First-principles data

SiH2F2/Mo(110) by optB88-vdW//rev-vdW-DF2 (remark: the same calculation in rev-vdW-DF2 missed its lab check; some starts fell apart, so it may be short-lived) -> ΔE_ads (negative for stable adsorption) -1.97 eV, ΔE_form with HF, SiH4 and H2 gases as the energy reference -4.56 eV
MeNH2 adsorbed on Ru(0001), with a quarter layer of O in hcp hollows (2×2), coverage 0.99 per nm², intact by RPBE (remark: not checked against measurements) -> binding energy to the surface (negative if bound) -0.84 eV
W(CO)6 adsorbate on non-crystalline SiO2 with an areal density of 4.1 OH groups per nm², molecularly adsorbed at 0.69 per nm² by r2SCAN+rVV10 (remark: this method missed its lab check; one small patch, and a learned potential made the glass; the surface is metastable, as it has a lower form) -> binding energy to the surface (negative if bound) -0.77 eV
CO adsorbate on a bare m-HfO2(-111) slab, molecularly adsorbed at 0.76 per nm² by RPA@PBEsol//r2SCAN+rVV10 (remark: not checked against measurements) -> binding energy to the surface (negative if bound) -0.41 eV
N2 on an isolated monolayer of MoS2, molecularly adsorbed at 0.72 per nm² by HSE06-D3//r2SCAN+rVV10 (remark: not checked against measurements) -> binding energy to the surface (negative if bound) -0.14 eV
C2H4 adsorbed on Ir(111) already carrying 3.9 C adatoms per square nanometre, lateral cell area: 1.03 nm² by r2SCAN+rVV10//rev-vdW-DF2 (remark: the same calculation in rev-vdW-DF2 missed its lab check on clean surfaces; the search may have missed a lower arrangement of the layer) -> ΔE_ads (negative for stable adsorption) -1.34 eV, change in adsorption energy relative to the clean surface (positive = weaker binding) 0.26 eV
Al(N(CH3)2)2(acac) adsorbed on Al-terminated θ-CuAl2(001), acac: acetylacetonate by rev-vdW-DF2 (remark: this method missed its lab check) -> ΔE_ads (negative for stable adsorption) -2.72 eV, formation energy E_f with respect to solid aluminum and gaseous CH4, H2O, NH3 and H2 4.08 eV
HBr adsorbate on non-crystalline Al2O3 with an areal density of 7.2 OH groups per nm², molecularly adsorbed at 0.90 per nm² by rev-vdW-DF2//r2SCAN+rVV10 (remark: not checked against measurements; one small patch, and a learned potential made the glass; the surface is metastable, as it has a lower form; at best metastable, as a reacted form is lower in r2SCAN+rVV10) -> binding energy to the surface (negative if bound) -0.47 eV
CH4 on the Mo/Si-terminated (110) surface of tetragonal MoSi2 by RPBE//rev-vdW-DF2 (remark: the same calculation in rev-vdW-DF2 missed its lab check) -> ΔE_ads (negative for stable adsorption) 0.14 eV
tBuNH2 adsorbed on bare Si(100), with buckled dimers (p(2×2)), molecularly adsorbed at 0.85 per nm² by ωB97M-V//r2SCAN+rVV10 (remark: the same calculation in r2SCAN+rVV10 missed its lab check) -> binding energy to the surface (negative if bound) -2.03 eV
NH3 precursor or reactant on an unpassivated β-Si3N4(10-10) surface, molecularly adsorbed at 0.76 per nm² by RPA@PBEsol//r2SCAN+rVV10 (remark: not checked against measurements) -> binding energy to the surface (negative if bound) -2.06 eV
SiH3(NMe2) adsorbed on a free sheet of graphene, molecularly adsorbed at 0.77 per nm² by RPBE-D3//r2SCAN+rVV10 (remark: not checked against measurements) -> binding energy to the surface (negative if bound) -0.42 eV